First-principles data

* FrLuO<sub>2</sub> [P6<sub>3</sub>/mmc]: r²SCAN+D3(BJ)-ATM wavenumber of the lowest-lying optical phonon at the Brillouin zone centre (negative if imaginary) 33.55 cm^-1, one-third of the trace of the high-frequency dielectric tensor 4.161, static refractive index n(0) averaged over directions 2.040, signed birefringence (n<sub>ε</sub> − n<sub>ω</sub>) -0.075